Compound & Space group & Case & Theory & Remark & ²⁹Si A-tensor principal component of least magnitude [MHz] & ²⁹Si hyperfine parameter A2 (principal values ordered by magnitude) [MHz] & Largest-magnitude principal value of the ²⁹Si hyperfine tensor [MHz] \\
\hline
diamond cubic Si & Fd-3m & In on Si's site next to interstitial Cr, charge +1, spin 2, about Cs symmetry, nucleus: Si with 4 Si at 2.32 to 2.36 Å, 4.84 Å from the atom with the most spin, mean of 2 alike & hybrid DFT (HSE06) & the isotropic part lacks core polarization & -4.69 & -4.80 & -5.27 \\
4H-silicon carbide & - & complex of a vanadium-on-silicon substitution and a fluorine interstitial defect, 4H polytype, charge +1, spin 1/2, on the quasi-cubic site of Si, about C1 symmetry, nucleus: Si with 4 C at 1.87 to 1.89 Å, 3.22 Å from the atom with the most spin & hybrid DFT (HSE06) & the isotropic part lacks core polarization & -8.95 & -9.40 & -10.9 \\